First-principles data

[r2SCAN meta-GGA] HfFe2B2 (#139), neutral Fe-site vacancy, 40-atom host supercell: density of states within about 0.4 eV of the Fermi level = 0.398 states/eV per atom, spin polarisation near the Fermi level = -4.38 %, net spin moment of the cell = 2.289 μB, largest spin moment on one atom = 2.256 μB
[r2SCAN+SOC] Ca3Pd9B2Ge (#147), Cd replacing Ca (12-fold site), substituted fraction x = 1/9: density of states within about 0.4 eV of the Fermi level = 0.325 states/eV per atom